Computed values

An O atom (bonded to 4 In; 2.97 Å from the defect) at an O vacancy holding one H (charge +1; as H on metal; the missing O was bonded to 4 In; nearest metals In at 2.0 Å, In at 2.3 Å, In at 2.4 Å, In at 2.5 Å and In at 3.3 Å) in amorphous indium-gallium oxide (2:1 In:Ga) was studied in r2SCAN (remark: not checked against measurements; a learned potential made the glass; includes a lasting rearrangement of the glass; without the cell's charged background, about 0.2 eV higher per unit of positive charge; with the core hole its sign may differ), where its initial-state O 1s core-level binding energy shift relative to the O average in the defect-free film equals -0.10 eV and its initial-state O 1s core-level binding energy shift relative to the same atom in the defect-free structure equals 0.19 eV.